Calculated properties

At the r²SCAN level, Ba₄AgP in P4/mmm shows an imaginary part of the dielectric constant due to interband transitions at 0.5 eV of 34, an imaginary part of the dielectric constant due to interband transitions at 0.75 eV of 30, an imaginary part of the dielectric constant due to interband transitions at 1 eV of 11, an imaginary part of the dielectric constant due to interband transitions at 1.25 eV of 4.7, an imaginary part of the dielectric constant due to interband transitions at 1.5 eV of 3.2 and an imaginary part of the dielectric constant due to interband transitions at 2 eV of 3.8.
At the r²SCAN level, Ca₂Os₃B₅ in C2 shows a main component V_zz of the EFG tensor at Ca of -2.84 ×10²¹ V/m², an electric field gradient asymmetry η at the calcium nucleus of 0.31, an unsigned quadrupole coupling constant (QCC) of Ca of 2.80 MHz and a Ca NQR frequency ν_NQR (highest line) of 0.595 MHz.